DFT results

Task: estimate the DFT-LDA result for trigonal IrRu in P-3m1.
Answer: calculated E$_{g}$ 0.00 eV